According to r²SCAN, a (010)-oriented Al1 Co3 Mn2 surface [Cmmm, no. 65] (11.9 Å slab) has a DOS within ~0.2 eV of EF of 0.683 states/eV per atom, a spin polarisation near the Fermi level of 25.36 % and a maximum site-projected spin moment of 3.555 μB. At the optPBE-vdW level, Hf3NbN4 [R-3m] shows a DOS within ~0.2 eV of EF of 0.339 states/eV per atom. At the r2SCAN+rVV10 level, a (0001)-oriented Fe6 Ge4 Sc1 surface [R-3m, no. 166] (13.1 Å slab) (remark: not the ground state) shows a DOS within ~0.2 eV of EF of 0.467 states/eV per atom, a spin polarisation near the Fermi level of -0.55 % and a maximum site-projected spin moment of 2.908 μB. According to r²SCAN, a (110)-oriented Ag2 Al1 Y1 surface [Fm-3m, no. 225] (11.9 Å slab) has a DOS within ~0.2 eV of EF of 0.483 states/eV per atom. At the MS-PBEl level, the (001) surface of TiNb10 [C2/m] (18.5 Å film) shows a DOS within ~0.2 eV of EF of 1.440 states/eV per atom. At the rev-vdW-DF2 level, a (100)-oriented Ca1 P1 Pt3 surface [I4mm, no. 107] (8.0 Å slab) shows a DOS within ~0.2 eV of EF of 0.397 states/eV per atom. According to HSE06, a (100)-oriented Al1 Ca1 Ir2 Zr1 surface [I-4m2, no. 119] (8.4 Å slab) has a DOS within ~0.2 eV of EF of 0.386 states/eV per atom. At the HSE06 level, Al3 Au1 Pt2 Zr3 [P-62m, no. 189] shows a DOS within ~0.2 eV of EF of 0.362 states/eV per atom.